[PBE0-D3(BJ)/SMD//B3LYP-D4] splitting of In(OH)F(H2O)-OIn(OH)2(H2O) (In2O3 model cluster) at the In–O bond by H2O2 (its O–O bond remaining unbroken) under aqueous conditions, 3 additional explicit water molecules, 1 M etchant, pathway in which the metal first binds the incoming group (remark: this method missed its lab check; the metal has fewer neighbors than in many solids, so may react far more easily than its film; the metal may hold too few waters; ωB97M-V's barriers on metals are below measured ones; forms with a further bridge, which can be much lower, were left out): Gibbs free energy barrier at 25 °C (largest rise from the reactants or any preceding minimum) = 44.4 kJ mol⁻¹, decadic logarithm of the Eyring–Polanyi rate per bond in s⁻¹ at 25 °C with etchant at 1 mol dm⁻³ = 5.0
[transition-state theory on optB88-vdW//r²SCAN+rVV10] bare (110) face of tungsten, reaction MoCl5 → MoCl4* + Cl* at a full inhibitor layer of acetylacetone (enol) (bound by Hacac → C5H7O2* + ½ H2; 2.7 per nm²), 1.48 nm² surface unit cell, gas-phase pressure of 10 Pa (remark: not checked against measurements; an unconfirmed saddle; other bonds change too; the inhibitors move aside, over an unknown barrier; the product can fall back, so it assumes a further step that takes 1 s; with estimated vibrations): log10 of the site-normalized net reaction rate in s⁻¹ at 250 °C, with competing channels neglected = -3.7, log10 of the site-normalized net reaction rate in s⁻¹ at 400 °C, with competing channels neglected = -6.0, log10 of the site-normalized net reaction rate in s⁻¹ at 550 °C, with competing channels neglected = -7.4
[HSE06] Hf0.5Zr0.5O2:Si (polar orthorhombic, Pca2_1) with Si on 6.25% of cation sites and 3.12% of O sites vacant, the vacancies uncompensated, stress-free, one Hf15Zr15Si2O62 SQS, monodomain, 1 = long axis, 3 = polarization direction with fluorite as the nonpolar reference (remark: not checked against measurements; the polar phase is strongly distorted): piezoelectric constant e31 = -2.31 C m⁻², piezoelectric constant e32 = -1.41 C m⁻², piezoelectric constant e15 = -0.36 C m⁻², piezoelectric constant e24 = 0.46 C m⁻²
[HSE06] substitutional Al on the Ga site in freestanding GaS monolayer (remark: such sites, shapes and spins missed their lab check): total spin magnetisation (q = 0) = 0.0 μ_B, d(Al–S) to the nearest neighbour at q = 0 = 2.29 Å, Bader (QTAIM) charge of the Al atom, q = 0 = 2.15 e, total spin magnetisation (q = -1) = 1 μ_B, d(Al–S) to the nearest neighbour at q = -1 = 2.29 Å, Bader (QTAIM) charge of the Al atom, q = -1 = 2.12 e